Q: What does HSE06 + transition-state theory with a kT/h prefactor give for an O vacancy near the SiO2/Si(001) interface (model 3) (5.7 Å into the amorphous SiO2 from interface 1, total charge 0, reaction: Si-Si + NH3 → Si-NH2 + H-Si) (remark: one path at one site in one model; an end point may not be fully relaxed; may include a change elsewhere in the stack; not checked against measurements)?
A: The log10 of the zero-point-corrected forward rate per second (at 125 °C) is 1.0, the log10 of the zero-point-corrected forward rate per second (at 400 °C) is 6.1, the log10 of the zero-point-corrected reverse rate per second (at 125 °C) is -15.8 and the log10 of the zero-point-corrected reverse rate per second (at 400 °C) is -3.9.

Q: What does r2SCAN + transition-state theory with a kT/h prefactor give for near-interface trivalent germanium (two Ge back bonds, one O back bond), Al2O3 on Ge(001) (0.3 Å into the Ge from interface 2, the lower (001) face of Ge against Al2O3, total charge 0, reaction: Ge-H + HF → Ge-F + H2) (remark: one path at one site in one model; the reactants have a lower arrangement; not checked against measurements)?
A: The log10 of the zero-point-corrected forward rate per second (at 125 °C) is -2.0 and the log10 of the zero-point-corrected forward rate per second (at 400 °C) is 4.3.